DFT (PBEsol) predicts that NaO2Sb in C2/c (remark: without LO-TO splitting) has a highest optical phonon frequency at Γ of 573 cm-1. hybrid DFT (HSE06) predicts that the silver copper gallium selenide AgCuGa2Se4 in I-4 (under an applied pressure of 6 GPa) (remark: without LO-TO splitting) has a highest optical phonon frequency at Γ of 283 cm-1.